| compound | system | functional | remark | result |
|---|---|---|---|---|
| adlayer of Cp on Mo(111) | 1.55 nm² surface supercell | optB88-vdW//rev-vdW-DF2 | not checked against measurements | mean formation energy per adsorbate (5.2 per nm², against CH4(g) and H2(g)) 4.89 eV |
| H(ads) layer on Si/Ti-terminated TiSi2(131) (C54 structure with a < b < c) | 1.11 nm² surface supercell | rev-vdW-DF2 | not checked against measurements | mean formation energy per adsorbate (16.3 per nm², against H2(g)) -0.17 eV |